r²SCAN+rVV10 run on Si(100)-(2×1) slab fully Cl-capped at the dimers, one Cl per dimer atom, etch step (*Ge)(*Si)SiCl2 + Cl2(g) → (*Si)SiCl3 + *GeCl (Cl2 breaking the Si-Ge back bond; once the site has reacted with 1 Cl2; Ge in place of one of the site's Si neighbours), 1.18 nm² surface cell (remark: this method missed its lab check on barriers; a lower path may exist; includes the strain of a crowded layer) finished: intrinsic activation energy (relative to the adsorbed reactant) = 0.51 eV, TS energy relative to separated reactants = 0.35 eV, reverse activation energy = 2.81 eV, highest overall barrier between any state and a later state on the energy profile = 0.51 eV
r2SCAN run on amorphous In-Ga-Zn-O (In:Ga:Zn = 3:2:1), Zn atom (bonded to 4 O; 3.11 Å from the defect) at interstitial H (charge -1; as H on metal; nearest metals Zn at 1.8 Å, In at 1.9 Å, Ga at 2.9 Å, Zn at 3.1 Å and In at 3.1 Å) (remark: such values missed their lab check; a learned potential made the glass; usually not the lowest form at this charge) finished: ⁶⁷Zn quadrupole coupling C_Q (eQV_zz/h) = 17.9 MHz, ηQ = 0.55